compound & system & method & remark & result \\
\hline
amorphous phase of In-Ga-Zn-O with 2:1:1 cation stoichiometry & O atom (bonded to 1 In, 1 Ga and 1 Zn; 2.62 Å from the defect) at an O vacancy holding two H (charge 0; as two H on metals; the missing O was bonded to 2 Ga and 1 Zn; nearest metals Ga at 1.9 Å, Zn at 1.9 Å, Ga at 2.2 Å, Ga at 2.8 Å and In at 3.6 Å) & DFT (r2SCAN) & such values missed their lab check; a learned potential made the glass; includes a lasting rearrangement of the glass & ¹⁷O quadrupolar coupling constant C_Q 5.11 MHz; η$_Q$ 0.67 \\
InGaZnO$_4$ in a low-density amorphous state at 5.24 g/cm³ & O atom (bonded to 1 In and 2 Zn at 1.91 to 2.11 Å), pristine, quenched model 3 & DFT (r2SCAN) & such values missed their lab check; a learned potential made the glass & ¹⁷O quadrupolar coupling constant C_Q 1.90 MHz; η$_Q$ 0.29 \\
amorphous ternary oxide containing gallium and zinc in a mole ratio of 1 to 2 & O atom (bonded to 1 Ga and 3 Zn; 3.58 Å from the defect) at an O vacancy holding one H (charge +1; as H on metal; the missing O was bonded to 4 Zn; nearest metals Zn at 1.8 Å, Zn at 2.0 Å, Zn at 2.5 Å, Zn at 3.0 Å and Ga at 3.0 Å) & DFT (r2SCAN) & such values missed their lab check; a learned potential made the glass & ¹⁷O quadrupolar coupling constant C_Q -3.02 MHz; η$_Q$ 0.70 \\
amorphous phase of In-Ga-Zn-O with 3:1:2 cation stoichiometry & O atom (bonded to 1 In, 1 Ga and 1 Zn; 3.53 Å from the defect) at interstitial H (charge +1; as a hydroxyl; nearest metals Zn at 2.4 Å, In at 2.5 Å, In at 2.7 Å, Ga at 3.0 Å and In at 3.0 Å) & HSE06 on r²SCAN geometries & such values missed their lab check; a learned potential made the glass & ¹⁷O quadrupolar coupling constant C_Q 4.90 MHz \\
amorphous phase of In-Ga-Zn-O with 4:2:3 cation stoichiometry & O atom (bonded to 1 In, 1 Ga and 1 Zn; 3.42 Å from the defect) at interstitial H (charge +1; as a hydroxyl; nearest metals Zn at 2.3 Å, Zn at 2.6 Å, Zn at 2.7 Å, In at 2.8 Å and In at 2.8 Å) & DFT (r2SCAN) & such values missed their lab check; a learned potential made the glass & ¹⁷O quadrupolar coupling constant C_Q 5.00 MHz; η$_Q$ 0.72 \\
Ga$_2$O$_3$ (amorphous) & O atom (neighbours Ga at 1.84 Å (which has 4 O), Ga at 1.90 Å (5 O), Ga at 1.91 Å (5 O); 3.94 Å from the defect) at an O vacancy holding two H (charge 0; as two H on metals; the missing O was bonded to 3 Ga; nearest metals Ga at 1.7 Å, Ga at 1.9 Å, Ga at 2.1 Å, Ga at 2.9 Å and Ga at 3.2 Å) & LAK on r²SCAN geometries & such values missed their lab check; a learned potential made the glass & ¹⁷O quadrupolar coupling constant C_Q 5.52 MHz; η$_Q$ 0.79 \\
amorphous ternary oxide containing indium and zinc in a mole ratio of 1 to 3 & O atom (bonded to 1 In and 3 Zn at 1.96 to 2.14 Å), pristine, quenched model 2 & r²SCAN with semicore states & such values missed their lab check; a learned potential made the glass & ¹⁷O quadrupolar coupling constant C_Q -1.35 MHz \\
amorphous In-Ga oxide (In:Ga = 1:5) & O atom (bonded to 2 Ga; to 3 Ga without the defect; 3.50 Å from the defect) at interstitial H (charge +1; as a hydroxyl; nearest metals Ga at 2.3 Å, Ga at 2.4 Å, Ga at 2.5 Å, Ga at 2.8 Å and Ga at 3.4 Å) & HSE06 on r²SCAN geometries & such values missed their lab check; a learned potential made the glass; includes a lasting rearrangement of the glass; the sign means little, as η is near 1 & ¹⁷O quadrupolar coupling constant C_Q 4.79 MHz \\
amorphous phase of In-Ga-Zn-O with 5:1:3 cation stoichiometry & O atom (bonded to 1 In, 1 Ga and 2 Zn at 1.90 to 2.24 Å), pristine, quenched model 4 & LAK on r²SCAN geometries & such values missed their lab check; a learned potential made the glass & ¹⁷O quadrupolar coupling constant C_Q 2.38 MHz \\
amorphous In-Ga oxide (In:Ga = 1:1) & O atom (bonded to 3 Ga; 2.81 Å from the defect) at interstitial H (charge -1; as H on metal; nearest metals Ga at 1.6 Å, Ga at 2.0 Å, Ga at 2.8 Å, In at 3.2 Å and In at 3.2 Å) & DFT (r2SCAN) & such values missed their lab check; a learned potential made the glass; usually not the lowest form at this charge & ¹⁷O quadrupolar coupling constant C_Q 5.67 MHz; η$_Q$ 0.27 \\
amorphous phase of In-Ga-Zn-O with 1:3:2 cation stoichiometry & O atom (bonded to 1 In and 2 Ga; 3.20 Å from the defect) at an O vacancy holding one H (charge +1; as H on metal; the missing O was bonded to 2 In and 1 Ga; nearest metals Ga at 1.8 Å, In at 2.1 Å, In at 2.2 Å, Ga at 3.1 Å and Ga at 3.2 Å) & LAK on r²SCAN geometries & such values missed their lab check; a learned potential made the glass & ¹⁷O quadrupolar coupling constant C_Q 5.08 MHz \\
amorphous In-Ga-Zn oxide (In:Ga:Zn = 5:1:6) & O atom (bonded to 1 In, 1 Ga and 1 Zn; 3.05 Å from the defect) at an O vacancy holding one H (charge +1; as H on metal; the missing O was bonded to 2 In and 2 Zn; nearest metals Zn at 1.9 Å, In at 2.0 Å, In at 2.2 Å, Zn at 2.4 Å and Zn at 3.0 Å) & LAK on r²SCAN geometries & such values missed their lab check; a learned potential made the glass; the sign means little, as η is near 1 & ¹⁷O quadrupolar coupling constant C_Q -3.51 MHz \\